cubic ordered Ga0.5Al0.5 (Pm-3m, no. 221) / LDA / density of states within about 0.2 eV of the Fermi level 0.401 states/eV per atom / mean Fermi velocity 15.90 10⁵ m/s
PdCo3 (Fm-3m) / PBE / density of states within about 0.2 eV of the Fermi level 1.030 states/eV per atom / mean Fermi velocity 2.911 10⁵ m/s / spin polarisation near the Fermi level -73.50 % / largest spin moment on one atom 1.909 μB
rhombohedral Fe2Co4InAl (R-3m, no. 166) / SCAN (remark: doubtful) / density of states within about 0.2 eV of the Fermi level 0.443 states/eV per atom / spin polarisation near the Fermi level -16.07 %
orthorhombic Pb2TiRuO6 (Pmm2, no. 25), biaxially strained by +0.8% in the (001) plane / r2SCAN (remark: doubtful: the k-mesh, or the interpolation on it, may be too coarse) / density of states within about 0.2 eV of the Fermi level 0.133 states/eV per atom / spin polarisation near the Fermi level -77.52 %
monoclinic Ti4MoAl3 (Cm, no. 8), biaxially strained by -3% in the (100) plane / WC (remark: doubtful: the average over energy may be far from the value at the Fermi level itself, and can even change the other way) / density of states within about 0.2 eV of the Fermi level 0.868 states/eV per atom
tetragonal Zn4ZrSb2As2 (P4/mmm, no. 123), biaxially strained by +3% in the (001) plane / PBEsol / density of states within about 0.2 eV of the Fermi level 0.300 states/eV per atom / mean in-plane stress, positive in tension 3.182 GPa
PbSiGe2 (P3m1) / PBE / density of states within about 0.2 eV of the Fermi level 0.188 states/eV per atom
orthorhombic ordered Ta0.5Nb0.5O2 (Cmmm, no. 65) / r2SCAN / density of states within about 0.2 eV of the Fermi level 0.473 states/eV per atom
tetragonal TiAlC2 (P4/mmm, no. 123) / LDA / density of states within about 0.2 eV of the Fermi level 0.517 states/eV per atom / mean Fermi velocity 4.260 10⁵ m/s
monoclinic Na2PbGeS4 (C2/m, no. 12) / LAK / density of states within about 0.2 eV of the Fermi level 0.070 states/eV per atom
tetragonal Zr2CN (P4/mmm, no. 123) / PBEsol / density of states within about 0.2 eV of the Fermi level 0.251 states/eV per atom / mean Fermi velocity 8.020 10⁵ m/s
trigonal Zr2AgCu3 (P3m1, no. 156), using the Ti2AgCu3 cell parameters / r2SCAN / density of states within about 0.2 eV of the Fermi level 0.498 states/eV per atom
tetragonal Ca3In2 (P4/mbm, no. 127) / PBE (remark: doubtful) / density of states within about 0.2 eV of the Fermi level 0.694 states/eV per atom
WReS2Te2, isolated sheet / LDA / density of states within about 0.2 eV of the Fermi level 0.494 states/eV per atom
Heusler MnNi2Si / LDA / density of states within about 0.2 eV of the Fermi level 0.651 states/eV per atom / mean Fermi velocity 4.040 10⁵ m/s / spin polarisation near the Fermi level -30.66 % / largest spin moment on one atom 3.385 μB
Ti5C2N3 (R-3m), -1% biaxial strain in the (0001) plane / PBEsol / density of states within about 0.2 eV of the Fermi level 0.282 states/eV per atom / energy relative to the unstrained cell 3.879 meV/atom / mean in-plane stress, positive in tension -6.403 GPa